Calculations on one H2 molecule in non-crystalline In2O3 (at one cell's bottleneck, in a ring of 4 In and 4 O atoms, centred 1.42 Å from the nearest atom of the undisturbed glass, closest contact H to O 1.79 Å) with transition-state theory on r2SCAN+rVV10 (remark: not checked against measurements; a learned potential made the glass; for the intact gas, which may also react with the glass; uncertain by an order of magnitude or more; a real film may be far more permeable) yield a cell-specific log10 permeability (mol/(m s Pa), dilute gas, T = 25 °C) of -47.6, a cell-specific log10 permeability (mol/(m s Pa), dilute gas, T = 200 °C) of -35.0 and a cell-specific log10 permeability (mol/(m s Pa), dilute gas, T = 400 °C) of -28.6.

With transition-state theory on r2SCAN+rVV10, we obtain for one HF molecule in SiOₓ glass (x = 1.5, simulated as Si44O66) (remark: not checked against measurements; the glass is a bond-switching model; may hold only below about 10^2 Pa; uncertain by an order of magnitude or more; a real film may be far more permeable; in some cells a lower path may be missing) a log₁₀[P/(mol m⁻¹ s⁻¹ Pa⁻¹)] for the dilute gas at 25 °C, 5-cell median of -17.1.

With transition-state theory on rev-vdW-DF2 on r2SCAN+rVV10 geometries, we obtain for one CH4 molecule in non-crystalline As2Se3 (remark: not checked against measurements; a learned potential made the glass; uncertain by an order of magnitude or more; a real film may be far more permeable; in some cells one of the path's saddles is unconfirmed, so the barrier may be too low, or a lower path may be missing) a log₁₀[P/(mol m⁻¹ s⁻¹ Pa⁻¹)] for the dilute gas at 25 °C, 5-cell median of -30.8, a log₁₀[P/(mol m⁻¹ s⁻¹ Pa⁻¹)] for the dilute gas at 200 °C, 5-cell median of -24.8 and a log₁₀[P/(mol m⁻¹ s⁻¹ Pa⁻¹)] for the dilute gas at 400 °C, 5-cell median of -21.7.

With transition-state theory on r2SCAN+rVV10, we obtain for one Xe atom in hydrogenated amorphous SiCN with 21 atomic percent hydrogen (simulated as Si46N32C26H28) (at one cell's bottleneck, in a ring of 10 Si, 6 C and 4 N atoms, centred 1.83 Å from the nearest atom of the undisturbed glass, closest contact Xe to H 2.49 Å) (remark: not checked against measurements; the glass is a bond-switching model; uncertain by an order of magnitude or more; a real film may be far more permeable) a cell-specific log10 permeability (mol/(m s Pa), dilute gas, T = 25 °C) of -42.1, a cell-specific log10 permeability (mol/(m s Pa), dilute gas, T = 200 °C) of -31.8 and a cell-specific log10 permeability (mol/(m s Pa), dilute gas, T = 400 °C) of -26.6.

Calculations on one Ar atom in non-crystalline HfAl2O5 (at one cell's bottleneck, in a ring of 4 Al, 2 Hf and 6 O atoms, centred 1.37 Å from the nearest atom of the undisturbed glass, closest contact Ar to Al 2.30 Å) with transition-state theory on r2SCAN+rVV10 (remark: not checked against measurements; a learned potential made the glass; bonds of the glass change; the top is approximate, as no saddle converged; uncertain by an order of magnitude or more; a real film may be far more permeable) yield a cell-specific log10 permeability (mol/(m s Pa), dilute gas, T = 25 °C) of -103.4, a cell-specific log10 permeability (mol/(m s Pa), dilute gas, T = 200 °C) of -70.5 and a cell-specific log10 permeability (mol/(m s Pa), dilute gas, T = 400 °C) of -53.8.

With transition-state theory on rev-vdW-DF2 on r2SCAN+rVV10 geometries, we obtain for one He atom in Si-rich a-SiN:H with 13 at.% H (Si52N56H16 model) (remark: not checked against measurements; the glass is a bond-switching model; uncertain by an order of magnitude or more; a real film may be far more permeable) a log₁₀[P/(mol m⁻¹ s⁻¹ Pa⁻¹)] for the dilute gas at 25 °C, 5-cell median of -36.2, a log₁₀[P/(mol m⁻¹ s⁻¹ Pa⁻¹)] for the dilute gas at 200 °C, 5-cell median of -27.8 and a log₁₀[P/(mol m⁻¹ s⁻¹ Pa⁻¹)] for the dilute gas at 400 °C, 5-cell median of -23.6.

Calculations on one Ar atom in non-crystalline Y2Si2O7 with transition-state theory on PBE0-D3(BJ) on r2SCAN+rVV10 geometries (remark: not checked against measurements; a learned potential made the glass; uncertain by an order of magnitude or more; a real film may be far more permeable; in some cells one of the path's saddles is unconfirmed, so the barrier may be too low, or a lower path may be missing) yield a log₁₀[P/(mol m⁻¹ s⁻¹ Pa⁻¹)] for the dilute gas at 25 °C, 5-cell median of -79.6, a log₁₀[P/(mol m⁻¹ s⁻¹ Pa⁻¹)] for the dilute gas at 200 °C, 5-cell median of -55.5, a log₁₀[P/(mol m⁻¹ s⁻¹ Pa⁻¹)] for the dilute gas at 400 °C, 5-cell median of -43.2 and a log₁₀[P/(mol m⁻¹ s⁻¹ Pa⁻¹)] for the dilute gas at 900 °C, 5-cell median of -30.8.

Calculations on one He atom in non-crystalline Sc2O3 (at one cell's bottleneck, in a ring of 4 Sc and 4 O atoms, centred 1.51 Å from the nearest atom of the undisturbed glass, closest contact He to Sc 2.15 Å) with transition-state theory on r2SCAN+rVV10 (remark: not checked against measurements; a learned potential made the glass; bonds of the glass change; a lower path may be missing; uncertain by an order of magnitude or more; a real film may be far more permeable) yield a cell-specific log10 permeability (mol/(m s Pa), dilute gas, T = 25 °C) of -45.2, a cell-specific log10 permeability (mol/(m s Pa), dilute gas, T = 200 °C) of -33.4 and a cell-specific log10 permeability (mol/(m s Pa), dilute gas, T = 400 °C) of -27.4.

With transition-state theory on r2SCAN+rVV10, we obtain for one He atom in non-crystalline MgSiO3 (at one cell's bottleneck, in a ring of 3 Mg, 1 Si and 4 O atoms, centred 2.02 Å from the nearest atom of the undisturbed glass, closest contact He to O 2.15 Å) (remark: not checked against measurements; a learned potential made the glass; uncertain by an order of magnitude or more; a real film may be far more permeable) a cell-specific log10 permeability (mol/(m s Pa), dilute gas, T = 25 °C) of -26.6, a cell-specific log10 permeability (mol/(m s Pa), dilute gas, T = 200 °C) of -21.6, a cell-specific log10 permeability (mol/(m s Pa), dilute gas, T = 400 °C) of -19.0 and a cell-specific log10 permeability (mol/(m s Pa), dilute gas, T = 900 °C) of -16.4.

With transition-state theory on r2SCAN+rVV10, we obtain for one H2O molecule in non-crystalline CaMgSi2O6 (at one cell's bottleneck, in a ring of 3 Mg, 2 Si and 5 O atoms, centred 1.52 Å from the nearest atom of the undisturbed glass, closest contact H to O 1.54 Å) (remark: not checked against measurements; a learned potential made the glass; bonds of the glass change; may hold only below about 10^-7 Pa; for the intact gas, which may also react with the glass; one of the path's saddles is unconfirmed, so the barrier may be too low; a lower path may be missing; uncertain by an order of magnitude or more; a real film may be far more permeable) a cell-specific log10 permeability (mol/(m s Pa), dilute gas, T = 25 °C) of -22.5.

With transition-state theory on r2SCAN+rVV10, we obtain for one H2O molecule in non-crystalline TiSi2O6 (at one cell's bottleneck, in a ring of 4 Ti, 5 Si and 9 O atoms, centred 1.92 Å from the nearest atom of the undisturbed glass, closest contact H to O 2.21 Å) (remark: not checked against measurements; a learned potential made the glass; a lower path may be missing; uncertain by an order of magnitude or more; a real film may be far more permeable) a cell-specific log10 permeability (mol/(m s Pa), dilute gas, T = 200 °C) of -15.4, a cell-specific log10 permeability (mol/(m s Pa), dilute gas, T = 400 °C) of -15.4 and a cell-specific log10 permeability (mol/(m s Pa), dilute gas, T = 900 °C) of -15.2.

Calculations on one He atom in non-crystalline Hf2Si2O5N2 with transition-state theory on rev-vdW-DF2 on r2SCAN+rVV10 geometries (remark: not checked against measurements; a learned potential made the glass; uncertain by an order of magnitude or more; a real film may be far more permeable) yield a log₁₀[P/(mol m⁻¹ s⁻¹ Pa⁻¹)] for the dilute gas at 25 °C, 5-cell median of -29.6, a log₁₀[P/(mol m⁻¹ s⁻¹ Pa⁻¹)] for the dilute gas at 200 °C, 5-cell median of -23.6, a log₁₀[P/(mol m⁻¹ s⁻¹ Pa⁻¹)] for the dilute gas at 400 °C, 5-cell median of -20.5 and a log₁₀[P/(mol m⁻¹ s⁻¹ Pa⁻¹)] for the dilute gas at 900 °C, 5-cell median of -17.5.

Calculations on one Ne atom in amorphous ZrSiO4 (at one cell's bottleneck, in a ring of 2 Zr, 3 Si and 5 O atoms, centred 1.86 Å from the nearest atom of the undisturbed glass, closest contact Ne to O 2.29 Å) with transition-state theory on r2SCAN+rVV10 (remark: not checked against measurements; a learned potential made the glass; uncertain by an order of magnitude or more; a real film may be far more permeable) yield a cell-specific log10 permeability (mol/(m s Pa), dilute gas, T = 25 °C) of -34.2, a cell-specific log10 permeability (mol/(m s Pa), dilute gas, T = 200 °C) of -26.6, a cell-specific log10 permeability (mol/(m s Pa), dilute gas, T = 400 °C) of -22.8 and a cell-specific log10 permeability (mol/(m s Pa), dilute gas, T = 900 °C) of -18.9.

Calculations on one N2 molecule in amorphous Si2N2O (at one cell's bottleneck, in a ring of 7 Si, 5 N and 2 O atoms, centred 1.54 Å from the nearest atom of the undisturbed glass, closest contact N to O 2.27 Å) with transition-state theory on r2SCAN+rVV10 (remark: not checked against measurements; a learned potential made the glass; for the intact gas, which may also react with the glass; uncertain by an order of magnitude or more; a real film may be far more permeable) yield a cell-specific log10 permeability (mol/(m s Pa), dilute gas, T = 25 °C) of -90.7, a cell-specific log10 permeability (mol/(m s Pa), dilute gas, T = 200 °C) of -62.9, a cell-specific log10 permeability (mol/(m s Pa), dilute gas, T = 400 °C) of -48.7 and a cell-specific log10 permeability (mol/(m s Pa), dilute gas, T = 900 °C) of -34.3.

With transition-state theory on r2SCAN+rVV10, we obtain for one He atom in amorphous SnO2 (at one cell's bottleneck, in a ring of 4 Sn and 4 O atoms, centred 1.54 Å from the nearest atom of the undisturbed glass, closest contact He to O 1.95 Å) (remark: not checked against measurements; a learned potential made the glass; bonds of the glass change; uncertain by an order of magnitude or more; a real film may be far more permeable) a cell-specific log10 permeability (mol/(m s Pa), dilute gas, T = 25 °C) of -39.8, a cell-specific log10 permeability (mol/(m s Pa), dilute gas, T = 200 °C) of -30.0 and a cell-specific log10 permeability (mol/(m s Pa), dilute gas, T = 400 °C) of -25.1.

Calculations on one He atom in non-crystalline Na2Si2O5 (at one cell's bottleneck, in a ring of 2 Na, 5 Si and 7 O atoms, centred 1.22 Å from the nearest atom of the undisturbed glass, closest contact He to O 2.36 Å) with transition-state theory on r2SCAN+rVV10 (remark: not checked against measurements; a learned potential made the glass; bonds of the glass change; uncertain by an order of magnitude or more; a real film may be far more permeable) yield a cell-specific log10 permeability (mol/(m s Pa), dilute gas, T = 25 °C) of -19.5, a cell-specific log10 permeability (mol/(m s Pa), dilute gas, T = 200 °C) of -17.1 and a cell-specific log10 permeability (mol/(m s Pa), dilute gas, T = 400 °C) of -16.0.

Calculations on one NH3 molecule in organosilicate glass (SiCOH) with CH2 as a quarter of its bridges (modelled as Si32C16O48H32) (at one cell's bottleneck, in a ring of 10 Si, 3 C and 7 O atoms, centred 2.07 Å from the nearest atom of the undisturbed glass, closest contact H to O 1.94 Å) with transition-state theory on r2SCAN+rVV10 (remark: not checked against measurements; the glass is a bond-switching model; may hold only below about 10^4 Pa; uncertain by an order of magnitude or more; a real film may be far more permeable) yield a cell-specific log10 permeability (mol/(m s Pa), dilute gas, T = 25 °C) of -20.9.

With transition-state theory on PBE0-D3(BJ) on r2SCAN+rVV10 geometries, we obtain for one Ne atom in amorphous GeSe2 (remark: not checked against measurements; a learned potential made the glass; uncertain by an order of magnitude or more; a real film may be far more permeable; in some cells the top is approximate, as no saddle converged) a log₁₀[P/(mol m⁻¹ s⁻¹ Pa⁻¹)] for the dilute gas at 25 °C, 5-cell median of -20.5, a log₁₀[P/(mol m⁻¹ s⁻¹ Pa⁻¹)] for the dilute gas at 200 °C, 5-cell median of -18.0 and a log₁₀[P/(mol m⁻¹ s⁻¹ Pa⁻¹)] for the dilute gas at 400 °C, 5-cell median of -16.6.

Calculations on one N2 molecule in borosilicate glass with a 4:15 molar ratio of boron to silicon (model composition Si30B8O72) (at one cell's bottleneck, in a ring of 6 Si, 2 B and 8 O atoms, centred 1.99 Å from the nearest atom of the undisturbed glass, closest contact N to O 2.64 Å) with transition-state theory on r2SCAN+rVV10 (remark: not checked against measurements; the glass is a bond-switching model; may hold only below about 10^5 Pa; uncertain by an order of magnitude or more; a real film may be far more permeable) yield a cell-specific log10 permeability (mol/(m s Pa), dilute gas, T = 25 °C) of -27.3.

With transition-state theory on r2SCAN+rVV10, we obtain for one Kr atom in non-crystalline InGaZnO4 (at the bottleneck in one periodic cell, closest contact 2.53 Å between Kr of the gas and Zn of the glass, opening centred 0.84 Å from the nearest atom of the undisturbed structure) (remark: not checked against measurements; a learned potential made the glass; bonds of the glass change; the gas only turns or shifts at the saddle; one of the path's saddles is unconfirmed, so the barrier may be too low; a lower path may be missing; uncertain by an order of magnitude or more; a real film may be far more permeable) a cell-specific log10 permeability (mol/(m s Pa), dilute gas, T = 25 °C) of -99.5, a cell-specific log10 permeability (mol/(m s Pa), dilute gas, T = 200 °C) of -68.1 and a cell-specific log10 permeability (mol/(m s Pa), dilute gas, T = 400 °C) of -52.1.